Q: What does LAK on r2SCAN geometries give for an In atom (bonded to 6 O at 2.06 to 2.52 Å) in amorphous InGaZnO₄ cooled from the melt at 270 K/ps (pristine structure from quench run 8) (remark: such values missed their lab check, which had only other elements; a learned potential made the glass)?
A: The ¹¹⁵In nuclear quadrupole coupling constant (C_Q) is 218 MHz.